## cubic V-Al compound V15Al (Pm-3m, no. 221), neutral vacant vanadium site (Va_V) (site 1 of 4), 32-site supercell, μ_Al at the Al-rich limit
HSE06 hybrid DFT results
remark: doubtful: it includes the strain energy of another functional's geometry
defect formation energy: 2.20 eV

## cubic strontium calcium germanide SrCaGe(110) slab (F-43m, no. 216), t_film = 5.2 Å
DFT (PBEsol) results
electron affinity: 2.61 eV

## BiSbTe2Se, sheet
PBEsol+D3 results
harmonic mean of the directional hole effective masses: 0.426 m₀

## trigonal Sn6GeSi5 (P3m1, no. 156), neutral vacant Sn site (VSn) (site 3 of 6), 36 atoms/cell
r²SCAN+rVV10 results
remark: doubtful
net spin magnetisation per cell: 0.081 Bohr magnetons

## TiCu2, (10-10) film, about 7 Å thick, with Co for the outermost Cu
r2SCAN meta-GGA results
remark: doubtful
WF: 4.45 eV

## V3CoGaSe8 (R3m), As substituting for Se (next to 1 Ga and 3 V), 1 in 16
DFT-LDA results
remark: doubtful: the average over energy may be far from the value at the Fermi level itself, and can even change the other way
N(E) within ~0.4 eV of E_F: 0.637 states/eV per atom
electron spin polarization in an energy window around E_F: -1.55 %

## Ba4Ag2Ga (R-3m), neutral Ba vacancy (5-fold site), 28-atom cell
r²SCAN+SOC results
N(E) within ~0.4 eV of E_F: 0.796 states/eV per atom

## scandium telluride ScTe4, slab cut parallel to the (100) plane, around 13 Å in thickness
r2SCAN meta-GGA results
electron affinity: 4.76 eV

## monoclinic IrAsTe(001) slab (P21/c, no. 14), t_film = 6.2 Å
r2SCAN meta-GGA results
mean nearest-neighbour distance: 2.465 Å
film thickness measured between the outermost atomic centers: 4.197 Å
shortest interatomic distance: 2.381 Å

## Ca3Pt2Rh2Ge4 (C2/m), Si substituting for Ge (3-fold site), 1 in 12
AM05 results
N(E) within ~0.4 eV of E_F: 0.399 states/eV per atom

## tetragonal Ba2Pt2InPbGe4 (P4mm, no. 99)
MACE-MPA-0 (machine-learned potential) results
volume: 24.5 Å^3/atom

## trigonal molybdenum phosphide MoP (P3m1, no. 156), substitutional Ca on the Mo site (CaMo), 1 in every 18 substituted
DFT (PBEsol) results
ΔE_sub: 1.68 eV

## InAl2N3 (Cc), (010) surface, 9.7 Å film
DFT-LDA results
valence band maximum below the vacuum level: 5.49 eV

## orthorhombic yttrium tungsten boride YWB4 (Pbam, no. 55)
r2SCAN meta-GGA results
heat of formation: -0.64 eV/atom

## Cs2AgNbS4 (Fddd)
HSE06 hybrid DFT results
calculated band gap E_g: 3.22 eV

## rhombohedral ordered Mg0.5Hg0.5I(11-20) slab (R-3m, no. 166), t_film = 10.2 Å
DFT-LDA results
remark: doubtful: it includes the strain energy of another functional's geometry
surface energy σ: 0.15 J/m²

## tetragonal Ti-Mo-Au compound Ti2MoAu(110) slab (P4/mmm, no. 123), t_film = 9.1 Å
mBEEF results
remark: doubtful: it includes the strain energy of another functional's geometry
surface energy σ: 1.94 J/m²

## BaCaLaN2 (P2/m)
rVV10 results
remark: doubtful: it includes the strain energy of another functional's geometry
heat of formation: -0.96 eV/atom

## rutile-type PdF2(001) slab (P42/mnm, no. 136), t_film = 8.7 Å
DFT (PBEsol) results
WF: 5.49 eV

## orthorhombic Zr4CO (Pnc2, no. 30), neutral vacant Zr site (VZr) (next to 2 C and 1 O), 24-atom cell, chemical potentials of the pure elements
HSE06 hybrid DFT results
remark: doubtful: it includes the strain energy of another functional's geometry
defect formation energy: 4.20 eV

## tetragonal Ca-La-Y compound CaLa9Y2 (P4/mmm, no. 123)
HSE06 hybrid DFT results
N(E) within ~0.4 eV of E_F: 1.241 states/eV per atom

## rhombohedral lithium silver indium chloride Li2AgInCl6 (R3, no. 146), substitutional Sn on the In site (SnIn), 1 in every 4 substituted
PBE0 results
remark: doubtful
calculated maximum bandgap in the neighbourhood of the Fermi energy: 1.624 eV

## La5CuBi3 (P63/mcm), Hf substituting for La (8-fold site), 1 in 20
HSE06 hybrid DFT results
remark: doubtful: a missing or small moment may come from starting with too little spin, or none
N(E) within ~0.4 eV of E_F: 0.816 states/eV per atom

## tetragonal Sr-Pt-Sn compound Sr5Pt2Sn (I4/mcm, no. 140), substitutional Ca on the Sr site (CaSr) (3-fold site), 10% Ca doping
DFT (PBEsol) results
N(E) within ~0.4 eV of E_F: 0.539 states/eV per atom